Simulation summary

With r²SCAN+rVV10, we obtain for the reaction Si-H + HCl → Si-Cl + H2 of one molecule with one Si-H bond in a-Si:H (10% H, H12Si108 cell) (at one 1.49 Å bond picked for a low transition state, with the attacked Si bonded to H at 1.49, Si at 2.40, Si at 2.44 and Si at 2.47 Å, and the leaving H to 1 Si, with the molecule beside it, before it reacts) (remark: a learned potential made the glass) an interatomic distance from the attacked Si center to the leaving-group H of 1.51 Å, a distance between the attacked Si and the Cl of the molecule of 3.92 Å, a Cl(molecule)–H(transferred) distance of 1.30 Å and a distance d between the departing hydrogen and the hydrogen being transferred of 1.58 Å.
With r²SCAN+rVV10, we obtain for the reaction Si-H + H2 → Si-H + H2 of one molecule with one Si-H bond in silicon-rich hydrogenated amorphous silicon nitride (SiN:H) with 13% H (modelled as Si52N56H16) (at one 1.46 Å bond picked as typical, with the attacked Si bonded to 1 H, 2 N and 1 Si, and the leaving H to 1 Si, with the molecule beside it, before it reacts) (remark: the glass is a bond-switching model) an interatomic distance from the attacked Si center to the leaving-group H of 1.46 Å, a r(Si_attacked–H_mol) for the molecule's attacking atom of 3.24 Å, an interatomic distance between the reacting molecule's attacking H and the migrating H of 0.75 Å and a distance d between the departing hydrogen and the hydrogen being transferred of 2.98 Å.